DFT results

rhombohedral NbV₂MoS₆ [#146]; PBEsol; density of electronic states g(E) within roughly 0.2 eV on either side of the Fermi level: 0.671 states/eV per atom; spin polarisation of the electronic states near the Fermi level: 17.17 %; highest spin magnetic moment among all atomic sites: 0.422 μ_B
trigonal LaAl₂Ge₂ [#164], -1.5% biaxial strain parallel to (0001); PBEsol; density of electronic states g(E) within roughly 0.2 eV on either side of the Fermi level: 0.381 states/eV per atom; strain energy: 3.699 meV per atom; avg. in-plane stress (+ = tension): -1.764 GPa
hexagonal TaC (tantalum(IV) carbide) [#194]; PBEsol; density of electronic states g(E) within roughly 0.2 eV on either side of the Fermi level: 0.418 states/eV per atom; average electron speed at the Fermi level: 6.528 10⁵ m/s
monoclinic Ag₂In₂Sn [#8]; PBEsol; density of electronic states g(E) within roughly 0.2 eV on either side of the Fermi level: 0.365 states/eV per atom
rhombohedral TiCrC₂ [#166], -1.6% biaxial strain parallel to (112̄0); LDA; density of electronic states g(E) within roughly 0.2 eV on either side of the Fermi level: 0.502 states/eV per atom; average electron speed at the Fermi level: 2.841 10⁵ m/s
Cu2CdZnO4 [Pm]; PBE; density of electronic states g(E) within roughly 0.2 eV on either side of the Fermi level: 0.763 states/eV per atom
hexagonal CsLaZr₂Se₆ [#187]; LAK; density of electronic states g(E) within roughly 0.2 eV on either side of the Fermi level: 0.155 states/eV per atom
orthorhombic GeSi₂C₂Sn [#44], at 9 GPa; r²SCAN; density of electronic states g(E) within roughly 0.2 eV on either side of the Fermi level: 0.216 states/eV per atom